Calculated properties

DFT-LDA predicts that gadolinium-doped Hf0.5Zr0.5O2, monoclinic P21/c polymorph, 6.25% cation-site substitution, 1.56% of O sites vacant as compensation (clamped to the polar phase's (001) plane at +2% biaxial strain, in its own lowest orientation, one quasi-random Hf15Zr15Gd2O63 cell) (remark: not checked against measurements) has a shortest pseudocubic lattice parameter of 5.115 angstrom, a bpc (apc ≤ bpc ≤ cpc) of 5.123 angstrom and a max(apc, bpc, cpc) of 5.317 angstrom.